Computed values

Compound & Space group & System & Theory & Remark & Result \\
\hline
Mg3N2 & No. 206 & W atom occupying a Mg lattice site (W_Mg), 1/24 substitution & SevenNet-l3i5 (machine-learned potential) & - & ΔE_sub 2.11 eV \\
Ni6Cu7Al & Amm2 & Au substituting for Ni (site 6 of 6), 8.33% Au & BEEF-vdW & - & near-Fermi-level density of states (DOS, window half-width ≈ 0.4 eV) 0.863 states/eV per atom; net magnetic moment of the simulation cell (spin only) 0.003 μB; maximum local spin moment 0.001 μB \\
Ti3Pt2NiGe3 (010) surface & No. 44 & 12.3 Å thin film & HSE06 & - & ionization potential (IP) 4.40 eV \\
LaPdCuSn2 & P21/m & (010) surface, 6.7 Å film & PBEsol & - & γ_surf 1.18 J/m^2 \\
KRuO3 (10-11) surface & No. 166 & 8.9 Å thin film & HSE06 & doubtful & electron affinity (EA) 2.89 eV \\
V4Ru4Ir5 (100) surface & No. 87 & 4.8 Å thin film & r2SCAN & - & magnetic moment per atom 0.09 μB per atom \\
RuIr2Co & No. 119 & - & OFR2 & doubtful: it includes the strain energy of another functional's geometry & E_form 0.04 eV per atom \\
ScAuIn & No. 187 & - & HSE06 & - & calculated band gap 0.00 eV \\
Cs6Na3Ir3O2Cl16 & No. 1 & near configuration & optPBE-vdW & - & net magnetic moment of the simulation cell (spin only) 2.001 μB; maximum local spin moment 0.889 μB \\
TaNbMo5P7 & No. 156 & neutral Mo vacancy (V_Mo) (site 2 of 5), supercell size: 42 atoms, reference: pure elements & r2SCAN+SOC & - & formation energy 2.81 eV \\
LiTlZnSe2 & P3m1 & As substituting for Se (next to 1 Li and 3 Zn), 1 in 12 & HSE06 & doubtful: the cells may be in different spin or electronic states, so their differences needn't come from the stated change & calculated largest gap near EF 1.086 eV \\
Ru2RhAl3 & P4/mmm & - & r2SCAN & - & near-Fermi-level density of states (DOS, window half-width ≈ 0.4 eV) 0.554 states/eV per atom \\